Calculated properties

Compound, Case, Method, DMFT reflectance at 633 nm [%], DMFT absorption coefficient at 633 nm [per μm], Photon energy at α = 5 × 10⁴ cm⁻¹ for an insulator in DMFT [eV], DMFT solar absorptance of an insulating film 200 nm thick [%]
trirutile V2WO6, "double counting: following, bands: r2scan, kelvin: 600, wavelength: 633", r2SCAN+DMFT at 600 K with no U on the anions, 19, 11.0, 0.8, 83